Formula	Space group	System	Theory	Remark	Result
[Si(C4H3O6)(OH)3]²⁻ dissolved in water	-	trigonal bipyramidal, singlet, ligand bound by 1 alcohol O and 1 carboxyl O, protonated at alcohol O; ligand, in any protonation state: L-tartrate	B3LYP-D4/C-PCM with no outer waters	-	harmonic frequency of the highest-energy normal mode 3835 1/cm
bare W(110) surface	-	reaction [C3H8N]* + HfCl4 → Cl* + [C3H8N]HfCl3* at a full inhibitor layer of trimethylamine (bound by NMe3 → C3H8N* + ½ H2; 3.4 per nm²), slab cell with a surface area of 1.48 nm²	r2SCAN+rVV10	includes a rearrangement of the surface	dTS(Hf–N), reacting atoms 2.85 angstrom; dTS(Hf–Cl), reacting atoms 2.72 angstrom; dTS(Cl–W), reacting atoms 2.63 angstrom
Pt2Al3 intermetallic	P-3m1	0.2 at% Al above stoichiometry	RPBE + transition-state theory with r2SCAN vibrations	the same calculation in r2SCAN missed its lab check on diffusion in compounds; a lower path may exist	Arrhenius activation energy of the basal-plane mass-transport diffusion coefficient of Al (not the tracer coefficient) at 300 °C 1.65 eV; lg(D⊥c/(cm²/s)) of Al, net-transport non-tracer diffusivity, T = 100 °C -24.7; lg(D⊥c/(cm²/s)) of Al, net-transport non-tracer diffusivity, T = 300 °C -16.9; lg(D⊥c/(cm²/s)) of Al, net-transport non-tracer diffusivity, T = 400 °C -14.8
gaseous MoO⁻	-	quartet, anion of: molybdenum monoxide	r2SCAN-D4//ωB97X-D3(BJ)	the doublet is spin-contaminated, so the true gap may differ much; a ground state's spin is unsure	ΔE_elec (doublet − quartet) 0.16 eV
Si(OEt)4 adsorbed on bare rutile SnO2(110)	-	intact molecule, surface coverage 0.78 nm^-2	RPBE-D3//r2SCAN+rVV10	not checked against measurements; depends on the slab's thickness; at best metastable, as a reacted form is lower in r2SCAN+rVV10	adsorption energy (negative if bound) -2.00 eV
unsupported (100) slab of rutile TiO2 (space group P42/mnm) containing 6 cation layers	-	2×2 surface unit cell, area 54 Å², HCl adsorbed on both sides, 3 on each	r2SCAN+rVV10	not checked against measurements; sensitive to the arrangement of H	average net cation charge from Bader analysis in cation layer 1, counted from the termination with the higher vacuum level 2.28 e; average net cation charge from Bader analysis in cation layer 2, counted from the termination with the higher vacuum level 2.35 e; average net cation charge from Bader analysis in cation layer 3, counted from the termination with the higher vacuum level 2.36 e; average net cation charge from Bader analysis in cation layer 4, counted from the termination with the higher vacuum level 2.36 e; average net cation charge from Bader analysis in cation layer 5, counted from the termination with the higher vacuum level 2.35 e; average net cation charge from Bader analysis in cation layer 6, counted from the termination with the higher vacuum level 2.28 e
Mo(110), with half a layer of O in threefold hollows (2×1)	-	surface Mo atom (bonded to O and 10 Mo, and to O of the adsorbate; 1.2 Å below the adsorbate-free surface's top heavy atom; one of 2 alike) beside reacted N2O (split into N2 (on Mo) and O (on Mo)), coverage 0.89 per nm²	RPBE ΔSCF on r2SCAN+rVV10 geometries	other products may be lower	Mo 3d5/2 BE (vs. EF, one-point calibration to experiment) 228.22 eV; EB(Mo 3d5/2) − EB(substrate Mo 3d5/2) 0.32 eV
dissociative (e,2e) reaction of gas-phase Si(CF3)Cl2 leading to neutral Si(CF3)Cl and the Cl⁺ ion	-	-	r2SCAN-D4//ωB97X-D3(BJ)	not checked against measurements	thermochemical onset at 0 K 16.59 eV